Calculated properties

interstitial O in a stack of amorphous HfO2 between TiN(111) electrodes with 5.2 more O per nm² (1.3 Å from the electrode's outer plane at interface 1, 8.6×10¹³ per cm²) was studied in DFT (r2SCAN) (remark: one site in one model; the defect moves or rebonds away from this site; includes a wider rearrangement of the stack; the oxide holds a little charge at the Fermi level; only its sign was checked against measurements), where its shift of the electron barrier (positive if the effective work function rises) equals 0.47 eV.